DFT results

We ran ωB97M-V/SMD//B3LYP-D4 on acid hydrolysis of the Si–O bond in the SiO₂ cluster model Si(OH)F₂-OSiH₃ by aqueous H₃O⁺ (explicit solvation by 4 further H2O, 1 mol dm⁻³ etchant, by an associative mechanism) (remark: this method missed its lab check; probably too high, as the hydronium must stay beside the bond) and found that its ΔE_elec of the adduct intermediate Int3 vs. separated reactants is -16.2 kJ mol⁻¹, its relative electronic energy of TS4 (Si–O bond breaking, separated reactants set to zero) is -5.7 kJ mol⁻¹ and its electronic energy ΔE of the product complex referenced to the free reactants is -23.2 kJ mol⁻¹. We ran ωB97M-V/SMD//B3LYP-D4 on the aqueous cleavage of the Si-O bond of SiF3-OHf(OH)3 (a cluster model of a silicate of Hf) by OH⁻ (3 further explicit waters, etchant at 1 mol/L, associative path) (remark: this method missed its lab check; includes the metal's uptake of water; the metal may hold too few waters; forms with a further bridge, which can be much lower, were left out) and found that its ΔE_elec of the adduct intermediate Int3 vs. separated reactants is -191.6 kJ mol⁻¹, its relative electronic energy of TS4 (Si–O bond breaking, separated reactants set to zero) is -157.4 kJ mol⁻¹ and its electronic energy ΔE of the product complex referenced to the free reactants is -185.1 kJ mol⁻¹. We ran ωB97M-V/SMD//B3LYP-D4 on the cleavage of the Si–N bond by HF in water for the SiF₃-NHCH₃ cluster model of SiCN (explicit solvation by 3 further H2O, 1 mol dm⁻³ etchant, by an associative mechanism) (remark: this method missed its lab check) and found that its ΔE_elec of the adduct intermediate Int3 vs. separated reactants is -162.5 kJ mol⁻¹, its electronic energy of the fourth transition state relative to the separated reactants (Si-N breaks and 3 H transfers) is -77.8 kJ/mol and its electronic energy ΔE of the product complex referenced to the free reactants is -175.6 kJ mol⁻¹.